rSCAN predicts that tetragonal Pb3GaHf2 (space group P-4m2) (at 3 GPa) has a volume of 23.0 Å³ per atom.
LDA gives monoclinic In3ScSe4Te2 (space group Cm) (remark: doubtful: it includes the strain energy of another functional's geometry) a formation energy of -0.65 eV per atom.
LDA gives B2Cl3I3 (space group P-6) (remark: doubtful: it relaxed to a cell whose proportions differ from the given one's by over 8%) a formation energy of -0.71 eV per atom.
SevenNet-0 (machine-learned potential) gives tetragonal ZnPb4S5 (space group I-4m2) a volume of 32.1 Å³ per atom.